Simulation summary

SrLaInS4 (space group P21, monoclinic) by the study of doping limits (r2SCAN+rVV10, against HSE06's band edges) => E_CBM − E_pin for n-type doping 0.77 eV, p-type pinning energy relative to the VBM 1.06 eV, minimum of the electron and hole doping limits 0.77 eV
ordered K0.875Li0.125Si (space group Pa-3, cubic) by the study of doping limits (r2SCAN, against HSE06's band edges) => E_CBM − E_pin for n-type doping -0.01 eV
LiZn6Al17Te32 (space group P1, triclinic) by the study of doping limits (r2SCAN, against HSE06's band edges) => E_CBM − E_pin for n-type doping 1.04 eV, p-type pinning energy relative to the VBM 0.71 eV, minimum of the electron and hole doping limits 0.71 eV
Ga2HfSe2S2 (space group R3m, rhombohedral) by the study of doping limits (r2SCAN+rVV10, against HSE06's band edges) => E_CBM − E_pin for n-type doping -1.39 eV
Sn3GeO8 (space group P-421m) by the study of doping limits (r2SCAN, against HSE06's band edges) => E_CBM − E_pin for n-type doping -2.09 eV
Zn2Sn2AsP3 (space group C2, monoclinic) by the study of doping limits (r2SCAN, against HSE06's band edges) => E_CBM − E_pin for n-type doping 0.11 eV, p-type pinning energy relative to the VBM -0.06 eV
AuInO2 (space group R-3m) by the study of doping limits (r2SCAN+rVV10, against HSE06's band edges) => E_CBM − E_pin for n-type doping -0.21 eV
Y2SeS2 (space group Immm) by the study of doping limits (r2SCAN+rVV10, against HSE06's band edges) => E_CBM − E_pin for n-type doping -0.77 eV, p-type pinning energy relative to the VBM 0.96 eV
Mg4TeSe3 (space group R3m) by the study of doping limits (r2SCAN+rVV10, against HSE06's band edges) => E_CBM − E_pin for n-type doping -0.62 eV, p-type pinning energy relative to the VBM -0.07 eV, minimum of the electron and hole doping limits -0.62 eV
CsK2VSe4 (space group Pnma, orthorhombic) by the study of doping limits (r2SCAN+rVV10, against HSE06's band edges) => E_CBM − E_pin for n-type doping -0.44 eV
Y3BiS6 (space group P21/m, monoclinic) by the study of doping limits (r2SCAN, against HSE06's band edges) => E_CBM − E_pin for n-type doping 0.75 eV, p-type pinning energy relative to the VBM 0.57 eV, higher of the two doping limits, each measured into the gap from its band edge 0.75 eV
La4Cu4O4SeS3 (space group P4mm, tetragonal) by the study of doping limits (r2SCAN, against HSE06's band edges) => E_CBM − E_pin for n-type doping 1.96 eV, p-type pinning energy relative to the VBM -0.43 eV
Mg5InGa6Al3Te20 (space group C2, monoclinic) by the study of doping limits (r2SCAN, against HSE06's band edges) => E_CBM − E_pin for n-type doping 0.64 eV, p-type pinning energy relative to the VBM 0.85 eV, minimum of the electron and hole doping limits 0.64 eV
KNa2SbSe3 (space group P213, cubic) by the study of doping limits (r2SCAN+rVV10, against HSE06's band edges) => E_CBM − E_pin for n-type doping 0.73 eV
GeSe2 (space group P42/nmc, tetragonal) by the study of doping limits (r2SCAN+rVV10, against HSE06's band edges) => E_CBM − E_pin for n-type doping -0.27 eV
LiSiSe2 (space group P2/m) by the study of doping limits (r2SCAN, against HSE06's band edges) => E_CBM − E_pin for n-type doping 0.54 eV, p-type pinning energy relative to the VBM 0.24 eV, minimum of the electron and hole doping limits 0.24 eV